DFT results

Q: What does PET-OMat-S (machine-learned potential) give for Sc3Pt2 (space group No. 164)?
A: The polycrystalline shear modulus in the Voigt-Reuss-Hill approximation is 41.78 GPa, the E_Hill is 110.8 GPa, the second-order elastic constant C11 is 157.2 GPa, the second-order elastic constant C12 is 79.08 GPa, the second-order elastic constant C13 is 81.70 GPa and the second-order elastic constant C33 is 159.2 GPa.

Q: What does PET-OMAD-S (machine-learned potential) give for ordered Sr0.25Ca0.75Se (space group No. 221)?
A: The polycrystalline shear modulus in the Voigt-Reuss-Hill approximation is 31.11 GPa, the E_Hill is 77.26 GPa, the highest Γ-point phonon frequency of the simulation cell is 187.8 cm^-1, the alloy formation enthalpy from the Fm-3m parent compounds SrSe and CaSe is 19.72 meV/atom, the ν_VRH is 0.242 and the polycrystalline longitudinal sound velocity is 4.717 km s⁻¹.

Q: What does EAM (force field) give for PtAl7 (space group No. 12)?
A: The polycrystalline shear modulus in the Voigt-Reuss-Hill approximation is 43.27 GPa, the E_Hill is 113.8 GPa, the ν_VRH is 0.315, the polycrystalline longitudinal sound velocity is 5.621 km s⁻¹, the polycrystalline transverse sound velocity is 2.919 km s⁻¹ and the Debye characteristic temperature from elastic data is 388.5 K.

Task: estimate the SevenNet-0 (machine-learned potential) result for BaSr3Co2Pd2N2 (space group No. 69).
Answer: polycrystalline shear modulus in the Voigt-Reuss-Hill approximation 23.39 GPa, E_Hill 61.94 GPa, highest Γ-point phonon frequency of the simulation cell 837.5 cm^-1, ν_VRH 0.324, polycrystalline longitudinal sound velocity 3.940 km s⁻¹ and polycrystalline transverse sound velocity 2.009 km s⁻¹

Task: estimate the DFT-PBEsol result for YInTe2 (space group Amm2).
Answer: polycrystalline shear modulus in the Voigt-Reuss-Hill approximation 33.77 GPa, E_Hill 84.26 GPa, ν_VRH 0.248, polycrystalline longitudinal sound velocity 3.824 km s⁻¹, polycrystalline transverse sound velocity 2.215 km s⁻¹ and Debye characteristic temperature from elastic data 241.9 K

Q: What does PET-MAD-S 1.6 (machine-learned potential) give for Sr4As2ClBr (space group No. 10)?
A: The polycrystalline shear modulus in the Voigt-Reuss-Hill approximation is 20.62 GPa, the E_Hill is 50.43 GPa, the ν_VRH is 0.223, the polycrystalline longitudinal sound velocity is 3.815 km s⁻¹, the polycrystalline transverse sound velocity is 2.279 km s⁻¹ and the Debye characteristic temperature from elastic data is 236.1 K.

Task: estimate the PET-OMat-S (machine-learned potential) result for ZnIn6SnN8 (space group No. 111).
Answer: polycrystalline shear modulus in the Voigt-Reuss-Hill approximation 57.20 GPa, E_Hill 148.0 GPa, second-order elastic constant C11 166.3 GPa, second-order elastic constant C12 97.93 GPa, second-order elastic constant C13 96.78 GPa and second-order elastic constant C33 160.1 GPa

Q: What does MACE-MPA-0 (machine-learned potential) give for GaAl4Sb3As2 (space group No. 160)?
A: The polycrystalline shear modulus in the Voigt-Reuss-Hill approximation is 25.51 GPa, the E_Hill is 66.40 GPa, the second-order elastic constant C11 is 94.03 GPa, the second-order elastic constant C12 is 37.47 GPa, the second-order elastic constant C13 is 33.50 GPa and the second-order elastic constant C33 is 105.1 GPa.

Task: estimate the Stillinger-Weber (force field) result for ordered ZnTe0.25Se0.75 (space group No. 215).
Answer: polycrystalline shear modulus in the Voigt-Reuss-Hill approximation 32.85 GPa, E_Hill 85.57 GPa, highest Γ-point phonon frequency of the simulation cell 323.4 cm^-1, alloy formation enthalpy from the F-43m parent compounds ZnTe and ZnSe 17.43 meV/atom, ν_VRH 0.302 and polycrystalline longitudinal sound velocity 4.658 km s⁻¹

Task: estimate the PET-OMAD-S (machine-learned potential) result for BaPtWO6 (space group No. 149).
Answer: polycrystalline shear modulus in the Voigt-Reuss-Hill approximation 32.42 GPa, E_Hill 86.91 GPa, second-order elastic constant C11 161.5 GPa, second-order elastic constant C12 88.41 GPa, second-order elastic constant C13 63.33 GPa and second-order elastic constant C33 101.3 GPa

Q: What does PET-MAD-S 1.6+D3(BJ) (machine-learned potential) give for SrAg2SiS4 (space group I222)?
A: The polycrystalline shear modulus in the Voigt-Reuss-Hill approximation is 20.00 GPa, the E_Hill is 53.35 GPa, the ν_VRH is 0.333, the polycrystalline longitudinal sound velocity is 4.234 km s⁻¹, the polycrystalline transverse sound velocity is 2.116 km s⁻¹ and the Debye characteristic temperature from elastic data is 254.7 K.

Task: estimate the MACE-MPA-0 (machine-learned potential) result for CaRuNiO6 (space group P312).
Answer: polycrystalline shear modulus in the Voigt-Reuss-Hill approximation 23.47 GPa, E_Hill 58.48 GPa, second-order elastic constant C11 58.70 GPa, second-order elastic constant C12 4.24 GPa, second-order elastic constant C13 43.05 GPa and second-order elastic constant C33 126.0 GPa